DFT results

compound; symmetry; case; functional; ΔE vs. the undeformed cell [meV atom⁻¹]; average in-plane normal stress (+ tensile, − compressive) [GPa]
VPt; P4/mmm; +3% biaxial strain in the (100) plane; MEAM (force field); 39.46; 13.07